| Compound | Functional | Remark | Result | experiment |
|---|---|---|---|---|
| Te2SO7 (010) (Pmn21)/BaMg2Sb2 (10-11) (P-3m1) interface | r2SCAN+rVV10 | - | interface separation energy 0.248 J m⁻²; shortest distance across the interface 2.05 Å; interface dipole barrier 0.780 eV | - |
| Al (100) (Fm-3m)/Ni5Ge3 (001) (C2) interface | r2SCAN+rVV10 | - | interface separation energy 3.22 J m⁻²; shortest distance across the interface 2.33 Å; Φ(Al) − Φ(Ni5Ge3) -0.473 eV | - |
| CuAl2 (110) (I4/mcm)/C (0001) (P63/mmc) interface | r2SCAN+rVV10 | - | interface separation energy 0.398 J m⁻²; shortest distance across the interface 3.20 Å; Φ(CuAl2) − Φ(C) 0.204 eV | - |
| TaSb2 (001) (C2/m)/BaB2Se6 (001) (Cmce) interface | r2SCAN+rVV10 | this method failed a lab check: work of separation | interface separation energy 1.81 J m⁻² | - |
| Cs2ZrCl6 (100) (Fm-3m)/BiVO4 (010) (C2/c) interface | r2SCAN+rVV10 | - | interface separation energy 0.229 J m⁻²; shortest distance across the interface 3.04 Å; interface dipole barrier -0.927 eV | - |
| BeS (110) (F-43m)/Bi2O2Se (103) (I4/mmm) interface | r2SCAN+rVV10 | - | interface separation energy 0.630 J m⁻²; shortest distance across the interface 1.55 Å; interface dipole barrier 1.24 eV | - |
| interface between Al (111) and Al2O3 (01−12) (corundum structure) | r2SCAN+rVV10 | this method failed a lab check: a work of adhesion's change between two substrates | work of interfacial separation per unit area 1.24 J m⁻²; work of adhesion (capped at twice the metal surface energy) 1.24 J m⁻²; Young's contact angle 78.2 ° | Al on Al2O3: work of adhesion 0.95 J/m² (liquid metal, sessile drop) |
| interface between Ru (0001) and La2O3 (0001) (A-type sesquioxide type) | r2SCAN+rVV10 | this method failed a lab check: a work of adhesion's change between two substrates | work of interfacial separation per unit area 1.36 J m⁻²; work of adhesion (capped at twice the metal surface energy) 1.36 J m⁻²; Young's contact angle 126 ° | - |
| Ag2F (01-11) (P-3m1)/TiRu (110) (Pm-3m) interface | r2SCAN+rVV10 | - | interface separation energy 2.57 J m⁻²; shortest distance across the interface 1.94 Å; Φ(Ag2F) − Φ(TiRu) 0.226 eV | - |
| BaZrO3 (100) (Pm-3m)/PbZrO3 (001) (Pbam) interface | r2SCAN+rVV10 | - | interface separation energy 2.69 J m⁻²; shortest distance across the interface 2.10 Å; interface dipole barrier -1.69 eV | - |
| Cmce Ba2PdF6(111) on P42/m La2Pd2O5(100) | r2SCAN+rVV10 | - | interface separation energy 0.984 J m⁻²; shortest distance across the interface 2.45 Å; interface dipole barrier -1.24 eV | - |
| InGaZnO4 (11-20) (R3m)/ZnPtF6 (01-12) (R-3) interface | r2SCAN+rVV10 | - | interface separation energy 0.644 J m⁻²; shortest distance across the interface 1.89 Å; interface dipole barrier -1.68 eV | - |
| Ta4N5 (001) (I4/m)/Xe (100) (Fm-3m) interface | r2SCAN+rVV10 | this method failed a lab check: work of separation | interface separation energy 0.276 J m⁻² | - |
| Hf2Ge (112) (I4/mcm)/Rh (111) (Fm-3m) interface | r2SCAN+rVV10 | - | interface separation energy 4.89 J m⁻²; shortest distance across the interface 2.43 Å; Φ(Hf2Ge) − Φ(Rh) -1.51 eV | - |
| YGe (001) (Cmcm)/CaCd2Sb2 (0001) (P-3m1) interface | r2SCAN+rVV10 | this method failed a lab check: work of separation | interface separation energy 1.27 J m⁻² | - |
| W2C (010) (Pbcn)/PbSb2O6 (10-11) (P-31m) interface | r2SCAN+rVV10 | this method failed a lab check: work of separation | interface separation energy 2.94 J m⁻² | - |